DFT results

ZnGa2O4 (I41/amd), Cr substituting for Zn, 1 in 4 / DFT (r2SCAN) (remark: doubtful: the cell's symmetry or starting geometry may have kept it from a lower structure) / lattice constant a 5.901 Å / lattice constant c 8.441 Å
HgSeTe2Zn2 (Pm, No. 6), neutral Zn vacancy (V_Zn) (site 1 of 4), calculated in a cell of 24 atoms / hybrid DFT (HSE06) / calculated widest gap near the Fermi level 1.176 eV / calculated gap between filled and empty levels 0.000 eV